crystal; case; theory; remark; quadrupole coupling C_Q of ¹⁷O [MHz]
low-density amorphous InGaZnO4 (5.53 g/cm³); O atom (bonded to 2 In and 1 Zn at 1.97 to 2.07 Å), pristine structure from quench run 8; r²SCAN with semicore states; "such values missed their lab check; a learned potential made the glass"; 5.04